DFT results

gaseous SiF3(NH2) (name: aminotrifluorosilane) was studied in r²SCAN-D4//ωB97X-D3(BJ) (remark: not checked against measurements; the ion is at best metastable; a dipole-bound anion wouldn't show in this basis), where its adiabatic electron affinity equals -0.65 eV.
Within ωB97M-V//ωB97X-D3(BJ), gaseous MoO2Cl(NHMe2) (name: chloro(dimethylamine)dioxomolybdenum) (remark: not checked against measurements) is found to have an adiabatic electron affinity of 1.34 eV.
Within CCSD(T)//ωB97X-D3(BJ), gaseous RhF2Cl (name: chlorodifluororhodium) (remark: not checked against measurements; a ground state's spin is unsure) is found to have an adiabatic electron affinity of 3.69 eV and an anion vertical electron detachment energy (VEDE) of 4.01 eV.
Within PBE0-D3(BJ)//ωB97X-D3(BJ), gaseous RhCp(CO)(PMe3) (name: carbonyl(cyclopentadienyl)(trimethylphosphine)rhodium) (remark: not checked against measurements; the ion is at best metastable; a dipole-bound anion wouldn't show in this basis) is found to have an adiabatic electron affinity of -0.11 eV.
gaseous Ta(NMe2)4 (name: tetrakis(dimethylamido)tantalum) was studied in B2GP-PLYP-D3(BJ)//ωB97X-D3(BJ) (remark: not checked against measurements; the ion is at best metastable), where its adiabatic electron affinity equals -0.32 eV and its anion vertical electron detachment energy (VEDE) equals 0.80 eV.
gaseous C2F (name: fluoroethynyl radical) was studied in r²SCAN-D4//ωB97X-D3(BJ) (remark: this method's mean absolute error is over its lab check's limit), where its adiabatic electron affinity equals 2.99 eV.
gaseous NbO(OMe) (name: methoxooxoniobium) was studied in ωB97M-V//ωB97X-D3(BJ) (remark: not checked against measurements; a ground state's spin is unsure), where its adiabatic electron affinity equals 1.05 eV and its anion vertical electron detachment energy (VEDE) equals 1.25 eV.
Within PBE0-D3(BJ)//ωB97X-D3(BJ), gaseous SiMe2(iPr) (name: isopropyldimethylsilicon) (remark: this method's mean absolute error is over its lab check's limit) is found to have an adiabatic electron affinity of 0.84 eV.
gaseous SiEtCl (name: chloro(ethyl)silicon) was studied in ωB97M-V//ωB97X-D3(BJ), where its adiabatic electron affinity equals 0.78 eV.
Within r²SCAN-D4//ωB97X-D3(BJ), gaseous SO2Cl (name: chlorodioxosulfur) (remark: this method's mean absolute error is over its lab check's limit) is found to have an adiabatic electron affinity of 3.93 eV.
gaseous Al(Me-amd) (name: (N,N'-dimethylacetamidinato)aluminium) was studied in PBE0-D3(BJ)//ωB97X-D3(BJ) (remark: not checked against measurements; the ion is at best metastable; a dipole-bound anion wouldn't show in this basis), where its adiabatic electron affinity equals -0.23 eV.
gaseous Sn(dmap) (name: (1-dimethylamino-2-propoxo)tin) was studied in ωB97M-V//ωB97X-D3(BJ) (remark: not checked against measurements), where its electron affinity (adiabatic, anion rearranged) equals 0.28 eV.